Simulation summary

single Sb adatom on α-cristobalite SiO2(101) with 4.9 single silanols per nm², non-reacted adsorption configuration / rev-vdW-DF2 (remark: the same calculation in r2SCAN+rVV10 missed its lab check) / binding energy relative to the free atom (positive = bound): 0.19 eV
single Co adatom on 4H-SiC(0001), with one H on each top Si atom, incl. any reaction with the surface / GGA-PBEsol (remark: the same calculation in r2SCAN+rVV10 missed its lab check; it reacts with the surface, and a lower structure may well be missing) / binding energy relative to the free atom (positive = bound): 3.66 eV
a single Sb adatom on a free monolayer of MoS2, with one top S in 16 missing, unreacted with the surface / rev-vdW-DF2 (remark: the same calculation in r2SCAN+rVV10 missed its lab check) / binding energy relative to the free atom (positive = bound): 3.36 eV
one Ag adatom on unpassivated Ge(100) with buckled Ge–Ge dimers in a p(2×2) arrangement, non-reacted adsorption configuration / rev-vdW-DF2 (remark: the same calculation in r2SCAN+rVV10 missed its lab check; may include a change of the surface itself) / binding energy relative to the free atom (positive = bound): 1.92 eV